Simulation summary

Formula	Method	Result
+0.5%-strained GaP with Zn doping of 1×10¹⁵ cm⁻³	VASP (r2SCAN)	E_b 53.9 meV; root-mean-square radius 2.14 nm
GaAs doped with zinc to 1 × 10¹⁵ cm⁻³	VASP (PBEsol)	E_b 26.7 meV; root-mean-square radius 4.38 nm; freeze-out temperature 51.7 K
Sb-doped Si (3×10¹³ cm⁻³) under +0.15% strain	VASP (PBEsol)	E_b 32.3 meV; root-mean-square radius 3.43 nm; freeze-out temperature 40.4 K
GaP with 1×10¹⁵ cm⁻³ Be at +0.45% strain	effective-mass theory with HSE06 parameters and dopant level	E_b 46.1 meV
Si with 3×10¹⁶ cm⁻³ Ga at −0.25% strain	VASP (PBEsol)	E_b 45.0 meV; freeze-out temperature 130 K
Si with 4×10¹⁴ cm⁻³ Al at +0.4% strain	VASP (PBEsol)	E_b 40.0 meV; root-mean-square radius 2.68 nm
InP with 2×10¹⁶ cm⁻³ Cd at +0.6% strain	VASP (PBEsol)	E_b 36.1 meV; root-mean-square radius 2.81 nm
silicon strained by +0.15% and containing 4×10¹⁴ boron atoms per cm³	VASP (PBEsol)	E_b 38.2 meV; root-mean-square radius 2.90 nm; freeze-out temperature 63.5 K
GaAs doped with Ge to 2.2×10¹³ cm⁻³ at a strain of +0.5%	effective-mass theory with HSE06 parameters and dopant level	E_b 26.8 meV; root-mean-square radius 3.57 nm
InP with 1×10¹⁵ cm⁻³ Zn at +0.6% strain	effective-mass theory with HSE06 parameters and dopant level	E_b 36.0 meV
InP doped with Hg to 1.5×10¹³ cm⁻³ at a strain of +0.6%	VASP (PBEsol)	E_b 48.6 meV; freeze-out temperature 58.2 K